Computed values

Within DFT-r2SCAN, BaGe3Pd (I4mm) (uniaxial strain ∥ [110]: -3%) is found to have a lowest Γ-point phonon frequency excluding acoustic modes (imaginary reported as negative) of 97.27 cm-1.
Mg3HgZn4Te8 (P3m1) was studied in DFT-r2SCAN, where its lowest Γ-point phonon frequency excluding acoustic modes (imaginary reported as negative) equals 15.58 cm-1, its isotropic average of the lattice thermal conductivity tensor at 300 K equals 3.122 W/mK, its 300 K lattice thermal conductivity (LTC) transverse to the c axis equals 3.915 W/mK, its c-axis κ_lat at 300 K equals 1.537 W/mK and its Tr(κ_L)/3 at 300 K with zero isotopic mass variance equals 3.220 W/mK.